DFT results

Mg3Cu3In [R-3m, no. 166]
functional: DFT (LDA)
computed band gap Eg: 0.00 eV

SrHgSi [P63/mmc, no. 194], ε_[0001] = +1.6%, uniaxial
functional: DFT (LDA)
mean atomic volume: 24.2 A^3/atom